DFT results

HSE06//r2SCAN+rVV10 gives a single Mn adatom on bare Si(100), with buckled dimers (p(2×2)) (remark: the same calculation in r2SCAN+rVV10 missed its lab check on barriers; the adatom is metastable, as it's lower once it enters or rearranges the surface; it may sink or react before it hops; probably depends on the cell's size; assumes that the spin changes freely along the path; functionals disagree on its spin) a hopping barrier along the easiest diffusion direction of 0.372 eV and an adatom migration barrier for hopping in the second most favorable direction of 0.388 eV. HSE06//r2SCAN+rVV10 predicts that an individual palladium adatom on the surface of monolayer 1T-PtSe2 (remark: the same calculation in r2SCAN+rVV10 missed its lab check on barriers) has a hopping barrier along the easiest diffusion direction of 0.141 eV. PBEsol predicts that a single Co adatom on one layer of pseudomorphic Ru on Pt(111) (remark: not checked against measurements; the added element's arrangement is assumed) has a hopping barrier along the easiest diffusion direction of 0.441 eV. r2SCAN+rVV10 gives a Bi adatom on Ru(10-10) (remark: this method missed its lab check on barriers; the slab's magnetism may be an artefact) a hopping barrier along the easiest diffusion direction of 0.340 eV and an adatom migration barrier for hopping in the second most favorable direction of 1.135 eV. r2SCAN+rVV10 gives a single W adatom on Cu(111) with Mg in a quarter of its top layer (remark: not checked against measurements; functionals disagree on its spin; the added element's arrangement is assumed) a hopping barrier along the easiest diffusion direction of 0.871 eV and an E_a for exchange with a surface atom of 0.838 eV. rev-vdW-DF2 predicts that a single B adatom on bare CoSi2(111), ending in a Si-Co-Si trilayer (remark: the same calculation in r2SCAN+rVV10 missed its lab check on barriers; it lies within the top layers, so is no ordinary adatom) has a hopping barrier along the easiest diffusion direction of 1.084 eV. RPBE gives a B adatom on Rh(111) (remark: the same calculation in r2SCAN+rVV10 missed its lab check on barriers) a hopping barrier along the easiest diffusion direction of 0.478 eV. PBEsol predicts that an adsorbed Pt monomer on W(110) stretched biaxially by 1.5% (remark: not checked against measurements) has a hopping barrier along the easiest diffusion direction of 0.620 eV.